Simulation summary

At the PBE+U level, CdCo2GeO5 (P4/nmm) shows a unit cell dimension a of 6.759 angstrom and a lattice parameter c of 4.863 angstrom. At the LAK level, RuNbO<sub>4</sub> (Cmmm, #65) shows a D(E) averaged from about 0.2 eV below to about 0.2 eV above E<sub>F</sub> of 0.421 states/eV per atom, a spin polarisation of the electronic states near the Fermi level of -73.93 % and a maximum local spin moment of 0.833 Bohr magnetons. According to r²SCAN, HgZn5Se6 (Pm) has an electron effective mass of 0.10 m_e. According to GGA-PBEsol, CoPt<sub>3</sub>Ni<sub>2</sub> (C2/m, #12) ((001) biaxial strain, ε = +1.5%) has a D(E) averaged from about 0.2 eV below to about 0.2 eV above E<sub>F</sub> of 1.269 states/eV per atom, a spin polarisation of the electronic states near the Fermi level of -64.98 %, a maximum local spin moment of 1.941 Bohr magnetons, an elastic strain energy of 6.874 meV atom⁻¹ and a half-trace of the in-plane stress tensor (compression negative) of 5.476 GPa.